[DFT-r2SCAN] tetragonal Ga2Sc2Zr in P4/mbm, tetragonal: ρ × λ (worst axis) = 26.9 ×10⁻¹⁶ Ω m², current spin polarization = 35 %
[DFT-r2SCAN] orthorhombic Ga2HfPd in Cmcm, orthorhombic: ρ × λ (worst axis) = 24.8 ×10⁻¹⁶ Ω m²
[DFT-r2SCAN] orthorhombic Mg3Rh4Sn4 in Immm, orthorhombic: ρ × λ (worst axis) = 19.2 ×10⁻¹⁶ Ω m²
[DFT-r2SCAN] tetragonal BaCaMg in P4/nmm, tetragonal: ρ × λ (worst axis) = 61.6 ×10⁻¹⁶ Ω m², current spin polarization = -1 %
[DFT-r2SCAN] MoFe5Pt6 in Immm: ρ × λ (worst axis) = 15.7 ×10⁻¹⁶ Ω m², current spin polarization = 2 %
[DFT-r2SCAN] Ta3S4 in C2/m: ρ × λ (worst axis) = 59.1 ×10⁻¹⁶ Ω m²
[DFT-r2SCAN] hexagonal AgPbTm in P-62m, hexagonal: ρ × λ (worst axis) = 128 ×10⁻¹⁶ Ω m²
[DFT-r2SCAN] Au4AlP10 in R3m: ρ × λ (worst axis) = 200 ×10⁻¹⁶ Ω m²
[DFT-r2SCAN] monoclinic C3Ga3Ta4Ti2 in C2/c, monoclinic: ρ × λ (worst axis) = 23.8 ×10⁻¹⁶ Ω m²
[DFT-r2SCAN] LaMgIn in Imma: ρ × λ (worst axis) = 31.7 ×10⁻¹⁶ Ω m²
[DFT-r2SCAN] LaY2Ga in P4/mmm: ρ × λ (worst axis) = 124 ×10⁻¹⁶ Ω m²
[DFT-r2SCAN] tetragonal Cu4Ga4Sr in I4/m, tetragonal: ρ × λ (worst axis) = 46.5 ×10⁻¹⁶ Ω m²